DFT results

vdW-DF-C09 gives the Zr-Mg compound Zr₃Mg₂ (No. 166) (remark: without LO-TO splitting) a top optical phonon of 311 cm-1.

SG4 predicts that Pt₂SSe (No. 115) (ε = -3% along [110], all other strain components zero) (remark: without LO-TO splitting) has a top optical phonon of 453 cm-1.

DFT-PBEsol gives SnCdZn₆Se₈ (tin cadmium zinc selenide) (No. 111) (remark: without LO-TO splitting) a top optical phonon of 219 cm-1.

HSE06+D3(BJ) predicts that As₂OSeS (No. 1) (-2.4% biaxial strain parallel to (010)) (remark: without LO-TO splitting) has a top optical phonon of 759 cm-1.

DFT (r2SCAN) gives RbNaZnS₂ (rubidium sodium zinc sulfide) (No. 15) (remark: without LO-TO splitting) a top optical phonon of 327 cm-1.

DFT-PBEsol gives HgInPS (No. 160) (remark: without LO-TO splitting) a top optical phonon of 322 cm-1.

PET-MAD-S 1.6 (machine-learned potential) gives In₂AlNAs₂ (No. 156) (remark: without LO-TO splitting) a top optical phonon of 520 cm-1.

PET-OMAD-S+D3(BJ) (machine-learned potential) predicts that GePTe₃ (No. 148) (+3% equibiaxial strain in (0001), other strain components zero) (remark: without LO-TO splitting) has a top optical phonon of 275 cm-1.

DFT-PBEsol gives Na₂Cu₂ZrSe₄ (sodium copper zirconium selenide) (No. 12) (lattice parameters set to Na₂Cu₂ZrS₄ values) (remark: without LO-TO splitting) a top optical phonon of 258 cm-1.

hybrid DFT (HSE06) gives the Ca-Rh-Ag-Ga compound Ca₂RhAgGa (No. 44) (remark: without LO-TO splitting) a top optical phonon of 234 cm-1.

DFT-PBEsol predicts that BaCu₂GeS₄ (No. 152) (under an applied pressure of 2 GPa) (remark: without LO-TO splitting) has a top optical phonon of 399 cm-1.

DFT (LDA) predicts that the Rb-K-Zn-Bi compound RbKZn₂Bi₂ (No. 164) (remark: without LO-TO splitting) has a top optical phonon of 184 cm-1.